Computed values

WTeO6 (space group P6/mmm); r2SCAN (remark: doubtful); harmonic mean of the directional hole effective masses 1.607 mₑ
Cs2PbHgCl6 (space group Fm-3m); r2SCAN; harmonic mean of the directional hole effective masses 0.486 mₑ
B3P2As (space group Pmm2); PBEsol; harmonic mean of the directional hole effective masses 0.266 mₑ; shear modulus (VRH average) 150.1 GPa; Hill-averaged Young's modulus 342.8 GPa; polycrystalline Poisson's ratio ν (Hill average) 0.142; empirical Vickers hardness estimate 22.66 GPa
HfSn4Se10 (space group P-3m1), +1% biaxial strain in the (0001) plane; r²SCAN+rVV10; harmonic mean of the directional hole effective masses 0.737 mₑ
kyanite (Al2SiO5) (space group P-1), -1% biaxial strain in the (001) plane; PBEsol (remark: doubtful: a label or description may not fit the structure that was computed); harmonic mean of the directional hole effective masses 2.297 mₑ; energy relative to the unstrained structure 2.411 meV/atom; average in-plane normal stress (+ tensile, − compressive) -3.855 GPa
C4H9PO4Se (space group Pc); r²SCAN+rVV10; harmonic mean of the directional hole effective masses 1.425 mₑ
C6H4FNO2 (space group P1), at 2 GPa; rVV10 (remark: doubtful); harmonic mean of the directional hole effective masses 2.409 mₑ
C2N2O6S2 (space group C2/c), at 3 GPa; r²SCAN+D3(BJ)-ATM (remark: doubtful); harmonic mean of the directional hole effective masses 6.208 mₑ
C10H12O8 (space group P-1); BLYP+D3 (remark: doubtful); harmonic mean of the directional hole effective masses 5.804 mₑ
C12H12S4 (space group P21/c), at 3 GPa; rVV10; harmonic mean of the directional hole effective masses 0.716 mₑ
PbPtO3 (space group Cmcm); PBEsol (remark: doubtful: the gap is so narrow that the bands may be inverted); harmonic mean of the directional hole effective masses 0.778 mₑ
C16H6S6 (space group C2/c), at 0.5 GPa; rVV10; harmonic mean of the directional hole effective masses 1.181 mₑ
NaBiCl6 (space group R-3m); PBEsol (remark: doubtful); harmonic mean of the directional hole effective masses 1.625 mₑ
SnSiGeO6 (space group P1), (010) biaxial strain, ε∥ = +2.4%, ε⊥ = 0; WC (remark: doubtful); harmonic mean of the directional hole effective masses 4.156 mₑ
SiCl4 (space group C2/c); rev-vdW-DF2 (remark: doubtful); harmonic mean of the directional hole effective masses 3.336 mₑ
Pb2MgS3 (space group I4/mmm); LDA; harmonic mean of the directional hole effective masses 0.333 mₑ
Mg3Cd2HgSe6 (space group P3m1); PBEsol; harmonic mean of the directional hole effective masses 0.296 mₑ
Bi2WO6 (space group C2/m); r2SCAN (remark: doubtful); harmonic mean of the directional hole effective masses 1.976 mₑ
BaSrBi4O12 (space group C2/m), (001)-plane biaxial strain: -0.8%; PBEsol (remark: doubtful); harmonic mean of the directional hole effective masses 3.905 mₑ
Na2H4InO4Cl (space group P4/nmm); r2SCAN (remark: doubtful); harmonic mean of the directional hole effective masses 6.064 mₑ
Hf2GeSiO8 (space group P2/m), at the lattice parameters of Hf2SnSiO8; TPSS; harmonic mean of the directional hole effective masses 1.770 mₑ
KLaSn2O6 (space group I-42m); r2SCAN (remark: doubtful); harmonic mean of the directional hole effective masses 1.485 mₑ
C26H10N4O4 (space group P-1); r²SCAN+rVV10 (remark: doubtful); harmonic mean of the directional hole effective masses 0.823 mₑ
Cs3MoO3H3 (space group R3), under uniaxial strain of +1% in the [1-100] direction; WC (remark: doubtful); harmonic mean of the directional hole effective masses 8.717 mₑ